Computed values

PBEsol gives monoclinic WNbGe2Si2 in Cm a shortest center-to-vertex distance in the Nb coordination polyhedron of 2.682 angstrom and a longest Nb bond length in the first coordination shell of 2.770 angstrom.